First-principles data

Nb3Zr on amorphous HfO2 by r2SCAN (remark: a learned potential made the glass; this method failed a lab check: effective work function on HfO₂) → effective workfunction Φ_eff 3.62 eV
film of GaIr on SiO2 by r2SCAN (remark: a learned potential made the glass) → effective workfunction Φ_eff 4.25 eV, vacuum work function of the separated metal slab 4.50 eV, unrelaxed work of adhesion 0.160 J m⁻²
film of CdPb on HfO2 by r2SCAN (remark: a learned potential made the glass; this method failed a lab check: effective work function on HfO₂) → effective workfunction Φ_eff 3.94 eV
film of CaZr on Al2O3 by r2SCAN (remark: a learned potential made the glass; this method failed a lab check: effective work function on HfO₂) → effective workfunction Φ_eff 3.21 eV
film of Pb3Ti on ZrO2 by r2SCAN (remark: a learned potential made the glass; this method failed a lab check: effective work function on HfO₂) → effective workfunction Φ_eff 3.84 eV
film of Ca3Au on Al2O3 by r2SCAN (remark: a learned potential made the glass; this method failed a lab check: effective work function on HfO₂) → effective workfunction Φ_eff 3.26 eV
film of MoSb on SiO2 by r2SCAN (remark: a learned potential made the glass) → effective workfunction Φ_eff 4.44 eV, vacuum work function of the separated metal slab 4.46 eV, unrelaxed work of adhesion 0.023 J m⁻²
film of AgMo on ZrO2 by r2SCAN (remark: a learned potential made the glass; this method failed a lab check: effective work function on HfO₂) → effective workfunction Φ_eff 4.00 eV
film of AlTc on HfO2 by r2SCAN (remark: a learned potential made the glass; this method failed a lab check: effective work function on HfO₂) → effective workfunction Φ_eff 3.72 eV
film of AlNb on Al2O3 by r2SCAN (remark: a learned potential made the glass; this method failed a lab check: effective work function on HfO₂) → effective workfunction Φ_eff 3.82 eV
film of Hf3Sc on SiO2 by r2SCAN (remark: a learned potential made the glass) → effective workfunction Φ_eff 3.50 eV, vacuum work function of the separated metal slab 3.21 eV, unrelaxed work of adhesion 3.01 J m⁻²
film of Hf3Pb on ZrO2 by r2SCAN (remark: a learned potential made the glass; this method failed a lab check: effective work function on HfO₂) → effective workfunction Φ_eff 3.73 eV
film of Zr3Si on Al2O3 by r2SCAN (remark: a learned potential made the glass; this method failed a lab check: effective work function on HfO₂) → effective workfunction Φ_eff 3.60 eV
film of Ta3Pb on HfO2 by r2SCAN (remark: a learned potential made the glass; this method failed a lab check: effective work function on HfO₂) → effective workfunction Φ_eff 4.18 eV
Ni3Sc on amorphous SiO2 by r2SCAN (remark: a learned potential made the glass) → effective workfunction Φ_eff 3.84 eV, vacuum work function of the separated metal slab 3.26 eV, unrelaxed work of adhesion 1.85 J m⁻²
film of Au3Ga on HfO2 by r2SCAN (remark: a learned potential made the glass; this method failed a lab check: effective work function on HfO₂) → effective workfunction Φ_eff 4.17 eV
film of Hf3Cr on HfSiO4 by r2SCAN (remark: a learned potential made the glass; this method failed a lab check: effective work function on HfO₂) → effective workfunction Φ_eff 4.02 eV
film of Ga on HfSiO4 by r2SCAN (remark: a learned potential made the glass; this method failed a lab check: effective work function on HfO₂) → effective workfunction Φ_eff 4.25 eV
film of In3Ca on Al2O3 by r2SCAN (remark: a learned potential made the glass; this method failed a lab check: effective work function on HfO₂) → effective workfunction Φ_eff 3.45 eV
film of Ru3Lu on HfSiO4 by r2SCAN (remark: a learned potential made the glass; this method failed a lab check: effective work function on HfO₂) → effective workfunction Φ_eff 3.85 eV
PtZr on amorphous Al2O3 by r2SCAN (remark: a learned potential made the glass; this method failed a lab check: effective work function on HfO₂) → effective workfunction Φ_eff 3.92 eV
film of PtTl on SiO2 by r2SCAN (remark: a learned potential made the glass) → effective workfunction Φ_eff 3.80 eV, vacuum work function of the separated metal slab 3.83 eV, unrelaxed work of adhesion 0.068 J m⁻²
film of Cu3Fe on ZrO2 by r2SCAN (remark: a learned potential made the glass; this method failed a lab check: effective work function on HfO₂) → effective workfunction Φ_eff 4.07 eV
film of Al3Mg on Al2O3 by r2SCAN (remark: a learned potential made the glass; this method failed a lab check: effective work function on HfO₂) → effective workfunction Φ_eff 3.53 eV
film of AgMo on HfSiO4 by r2SCAN (remark: a learned potential made the glass; this method failed a lab check: effective work function on HfO₂) → effective workfunction Φ_eff 4.03 eV
Fe3Hf on amorphous Al2O3 by r2SCAN (remark: a learned potential made the glass; this method failed a lab check: effective work function on HfO₂) → effective workfunction Φ_eff 3.91 eV
CrNb on amorphous HfO2 by r2SCAN (remark: a learned potential made the glass; this method failed a lab check: effective work function on HfO₂) → effective workfunction Φ_eff 3.72 eV
film of NiTa on ZrO2 by r2SCAN (remark: a learned potential made the glass; this method failed a lab check: effective work function on HfO₂) → effective workfunction Φ_eff 3.98 eV
film of Ag on ZrO2 by r2SCAN (remark: a learned potential made the glass; this method failed a lab check: effective work function on HfO₂) → effective workfunction Φ_eff 4.04 eV
film of Al3Co on HfSiO4 by r2SCAN (remark: a learned potential made the glass; this method failed a lab check: effective work function on HfO₂) → effective workfunction Φ_eff 4.03 eV
film of Mn on HfSiO4 by r2SCAN (remark: a learned potential made the glass; this method failed a lab check: effective work function on HfO₂) → effective workfunction Φ_eff 4.40 eV
Al3Be on amorphous HfO2 by r2SCAN (remark: a learned potential made the glass; this method failed a lab check: effective work function on HfO₂) → effective workfunction Φ_eff 3.39 eV